Pt [#225], open ledge with line direction [11-2] on the (111)-oriented surface, obtained from the unreconstructed stepped (354) surface with single-layer steps and 11.1 Å terraces by LDA on rescaled PBEsol geometries (remark: the same calculation in r2SCAN+rVV10 missed its lab check) => E_step per period along the step 778 meV, step formation energy β per unit length 162.8 meV/Å
Ir [#225], surface step with line direction [001] on the (110) plane, obtained from the unreconstructed stepped (320) surface with single-layer steps and 6.8 Å terraces by RPBE on rescaled PBEsol geometries (remark: the same calculation in r2SCAN+rVV10 missed its lab check) => E_step per period along the step 263 meV, step formation energy β per unit length 67.8 meV/Å
Ni [Fm-3m], A step (close-packed, with a square microfacet) on the (111) surface, unreconstructed, one layer high, from the vicinal (557) surface with terraces 12.0 Å wide by GGA-PBEsol (remark: the same calculation in r2SCAN+rVV10 missed its lab check) => E_step per period along the step 443 meV, step formation energy β per unit length 180.9 meV/Å
Co [#194], surface step with line direction [0001] on the (10-10) plane, one-layer step derived from non-reconstructed vicinal (4-1-30), 8.6 Å terraces capped by a narrowly spaced plane pair, second most energetically favorable edge termination at the PBEsol level, its lowest-coordination site being Co with 5 nearest neighbors by RPBE on rescaled PBEsol geometries (remark: the same calculation in r2SCAN+rVV10 missed its lab check) => E_step per period along the step 906 meV, step formation energy β per unit length 222.8 meV/Å
WSi2, surface step with line direction [1-11] on the (110) plane, C11b structure, unreconstructed single-layer step on the vicinal (4 3 -1) surface, 13.7 Å terraces, second-lowest-energy edge termination (PBEsol, midway chemical potentials), least-coordinated atom Si with 5 neighbours, 1 excess Si atom per period relative to bulk plus terraces by GGA-PBEsol (remark: the same calculation in r2SCAN+rVV10 missed its lab check) => step energy per repeat unit at the midpoint of the pure-element chemical potential limits 502 meV, ledge energy per unit length at the centre of the chemical potential window set by the pure elements 111.2 meV/Å, E_step per period (W-rich, μ_W = μ of pure W) 838 meV, E_step per period (Si-rich, μ_Si = μ of pure Si) 167 meV